Simulation summary

GGA-PBEsol run on FeCo5Al4(110) (P4/mmm, #123), 4.0 Å slab finished: work function = 4.76 eV
GGA-PBEsol run on SrPt2In2(010) (C2/m, #12), 8.8 Å slab finished: work function = 3.83 eV
r2SCAN+SOC run on MgLaPd2Zn(100) (I-4m2, #119), 8.0 Å slab finished: work function = 3.59 eV
DFT-LDA run on CaVGe3(10-10) (P6_3/mmc, #194), 10.6 Å slab finished: work function = 4.05 eV
DFT-LDA run on La3Cu2Zn7 (C2/m), (100) surface, 4.4 Å film finished: work function = 3.41 eV
GGA-PBEsol run on CoPt2Cu(11-20) (R3m, #160), 8.0 Å slab finished: work function = 5.02 eV
r2SCAN meta-GGA run on BaPdAgZn(11-20) (R3m, #160), 11.2 Å slab finished: work function = 3.03 eV
HISS+SOC run on TaIrCo(10-10) (P6_3/mmc, #194), 11.0 Å slab finished: work function = 3.57 eV